Q: What does PBEsol give for tetragonal Au2AgPd2Sn (space group No. 115)?
A: The min. optical phonon freq. at Γ (imag. as negative) is 63.03 cm^-1.

Task: estimate the HSE06 result for C15 NbCr2 (space group Fd-3m) (+0.8% uniaxial strain along [001]).
Answer: min. optical phonon freq. at Γ (imag. as negative) 196.3 cm^-1

Q: What does r2SCAN give for monoclinic SnGe2SiO8 (space group No. 12)?
A: The min. optical phonon freq. at Γ (imag. as negative) is 161.0 cm^-1, the lattice thermal conductivity (κxx + κyy + κzz)/3 at room temperature is 17.94 W/(m K) and the average κL at room temperature (isotopically pure) is 18.47 W/(m K).

Task: estimate the MACE-MPA-0 (machine-learned potential) result for orthorhombic trisilver arsenide (Ag3As) (space group No. 59).
Answer: min. optical phonon freq. at Γ (imag. as negative) 41.63 cm^-1